When V_Al^{0} (site 3 of 4) in KLaAl8 [C2/m, #12] (periodic cell with 30 atoms) is calculated with PBE, the average outward displacement of the defect's nearest neighbors is -0.174 Å and the max. displacement of host atoms is 0.331 Å.
We ran HSE06 on the (11-20) TiSiC2 surface [P3m1, #156] (8.0 Å thick layer) and found that its calculated direct band gap is 1.465 eV.